Simulation summary

r2SCAN+rVV10 predicts that the band of the antisymmetric C-H stretch of CH3 bonded to C (mixed with the antisymmetric C-H stretch of CH2 bonded to C and Zn; 2 modes per cell) at the reacting site after the step O-SiMe3* + ZnEt2 → O-ZnEt* + SiMe3Et (earlier: SiMe3(NMe2) binds at O-H and loses NMe2 as HNMe2) on hydroxylated alpha-Al2O3 (0001) carrying 15.3 × 10¹⁴ bridging OH/cm² (cell area 1.4 nm²) (remark: such values missed their lab check in r2SCAN+rVV10; the product may have lower forms) has a harmonic wavenumber (intensity-weighted mean) of 3034 cm-1, an anharmonic wavenumber (Morse estimate) of 2902 cm-1 and a harmonic wavenumber with D in place of H of 2245 cm-1.
GGA-PBEsol predicts that the band of the rock of CH3 bonded to Al (mixed with the motion of the slab's own bonds; 3 modes per cell) at the reacting site after the step O-SiMe3* + AlMe3 → O-AlMe2* + SiMe4 (earlier: SiMe3(NMe2) binds at O-H and loses NMe2 as HNMe2) on α-cristobalite SiO2(101) surface with 4.9 single silanol groups per nm² (cell area 1.6 nm²) (remark: such values missed their lab check in r2SCAN+rVV10; the product may have lower forms; less sure, as it couples to atoms that were held) has a harmonic wavenumber (intensity-weighted mean) of 597 cm-1.